ωB97X-D3(BJ) predicts that gaseous SbMe2(tBu)⁺ (doublet, cation of: (tert-butyl)dimethylantimony) has a Hirshfeld atomic charge of Sb of 0.61 e, a Hirshfeld group charge of each methyl ligand of 0.07 e, a Hirshfeld charge q(tBu) of 0.24 e, a net Hirshfeld spin population at the Sb site of 0.68, a Hirshfeld spin population on each methyl ligand of 0.07 and a Hirshfeld α−β population summed over the C(CH3)3 ligand of 0.18.